Calculated properties

cubic ordered Mg0.75Hg0.25Te [No. 215] by DFT (PBEsol) -> volume 34 Å³ per atom